First-principles data

Calculations on Sn₂Co₃ (No. 166) with PET-OMat-S (machine-learned potential) yield an E_form of -0.01 eV per atom. In experiments on Sn2Co3 (NiAs type, P63/mmc), the formation enthalpy is -56.4 kJ/mol, or -0.117 eV/atom (298 K).
With PBE+U, we obtain for Ru₄GdSb₁₂ (No. 204) an E_form of -0.28 eV per atom.
With PBEsol, we obtain for AgCuAl2 (Pmmm) an E_form of -0.09 eV per atom.
With SevenNet-l3i5 (machine-learned potential), we obtain for AgGaNiPd (No. 8) an E_form of -0.14 eV per atom.
With PBEsol, we obtain for ordered Ga₀.₅Al₀.₅As₀.₅Sb₀.₅ (No. 156) an E_form of -0.23 eV per atom.
With PBEsol, we obtain for TaOs2Al (Fm-3m) an E_form of -0.50 eV per atom.
Calculations on B1 PbSe (initially in the B1 phase) with revPBE (remark: doubtful: it includes the strain energy of another functional's geometry) yield an E_form of -0.53 eV per atom. As measured, it has a formation enthalpy of -100 kJ/mol (cubic, 298 K).
With SevenNet-0 (machine-learned potential), we obtain for MoAl2 (I4/mmm) an E_form of -0.35 eV per atom.
With WC, we obtain for TiHg₂O₄ (No. 139) (remark: doubtful: it includes the strain energy of another functional's geometry) an E_form of -1.52 eV per atom.
With PBE, we obtain for CdMgC2S6 (R-3) an E_form of -0.16 eV per atom.
With MACE-MPA-0 (machine-learned potential), we obtain for ordered In₀.₅Ga₀.₂₅Al₀.₂₅As (No. 25) an E_form of -0.31 eV per atom.
Calculations on VTiSi (No. 160) with LDA (remark: doubtful: it includes the strain energy of another functional's geometry) yield an E_form of -0.10 eV per atom.
With PBE, we obtain for YCr9Si2 (I41/amd) an E_form of -0.01 eV per atom.
Calculations on GaMnSe₂Br (No. 10) with PBEsol (remark: not the ground state) yield an E_form of -0.29 eV per atom.
Calculations on SnWSe₄ (No. 31) with PET-OMat-S (machine-learned potential) (remark: doubtful: it includes the strain energy of another functional's geometry) yield an E_form of -0.26 eV per atom.
With rSCAN, we obtain for ordered Sn₀.₂₅Si₀.₂₅Ge₀.₅ (No. 156) (ordered P3m1 structure with 17% unlike-atom pairs) (remark: doubtful: it includes the strain energy of another functional's geometry) an E_form of 0.10 eV per atom.
Calculations on Pb₃Si₃N₈ (No. 6) with optB88-vdW yield an E_form of -0.06 eV per atom.
With PBEsol, we obtain for Ni₂CoFe (No. 119) (remark: doubtful: it includes the strain energy of another functional's geometry) an E_form of -0.02 eV per atom.
With PBE, we obtain for MnCrO₄ (No. 65) an E_form of -1.80 eV per atom.
Calculations on ZrSiC₂ (No. 186) with PET-OMAD-S (machine-learned potential) yield an E_form of 0.05 eV per atom.
With SevenNet-0 (machine-learned potential), we obtain for HfSiC₂ (No. 8) an E_form of -0.20 eV per atom.
Calculations on ordered CaZr₀.₅Ti₀.₅O₃ (No. 123) with PBEsol yield an E_form of -3.16 eV per atom.
With RPBE, we obtain for Al₃Ru₂ (No. 139) (remark: doubtful: it includes the strain energy of another functional's geometry) an E_form of -0.70 eV per atom.
With r2SCAN, we obtain for PbMg₄P₂Sb₂ (No. 123) an E_form of -0.31 eV per atom.